Compound; Symmetry; Case; Method; Donor level below the CBM [eV]; Acceptor energy level E_A measured from the top of the valence band [eV]; Depth of the deepest CTL from the closest band edge [eV]
HZO; P21/c, no. 14; Rh at the Zr position; r2SCAN, against HSE06's band edges; 4.11; 1.86; 1.86